Computed values

Compound, System, Functional, Remark, Activation barrier from the separately adsorbed reactants [eV]
the reaction Rh(C2H4)2(acac)* + H* → Rh(C2H4)2* + Hacac* on Rh(111) precovered with 10.2 H per nm², "1.57 nm² cell, Hacac: acetylacetone (enol), acac: acetylacetonate", rev-vdW-DF2, "this method missed its lab check on clean surfaces' barriers; only an estimate, as no saddle converged", 1.10
the reaction MoH2Cp2* + O* → MoH2(cyclo[CCHCHCHCH])(Cp)* + OH* on Mo(110), -, r²SCAN+rVV10//rev-vdW-DF2, "the same calculation in rev-vdW-DF2 missed its lab check; an adsorbate's ring lies on the surface, and has nearly left its metal", 1.65
reaction Ir(Cp)* + H* → Ir* + CpH* on Ir(100), -, optB88-vdW//rev-vdW-DF2, "the same calculation in rev-vdW-DF2 missed its lab check; only an estimate, as no saddle converged", 2.13
reaction CuI* + H* → Cu* + HI* on Al-terminated θ-CuAl2(001) precovered with 19.2 H per nm², in-plane cell area 1.46 nm², optB88-vdW//rev-vdW-DF2, "the same calculation in rev-vdW-DF2 missed its lab check on clean surfaces' barriers; the layer rearranges into a higher form than its reference, and a lower one may exist; the path's real top is probably higher; only an estimate, as no saddle converged", 1.81
surface step RuCl2(CO)3* + Zn* → RuCl(CO)3* + ZnCl* on an Ru(0001) slab carrying 15.7 preadsorbed Zn atoms per nm², in-plane cell area 1.59 nm², rev-vdW-DF2, this method missed its lab check on clean surfaces' barriers; it may split as it lands, 0.03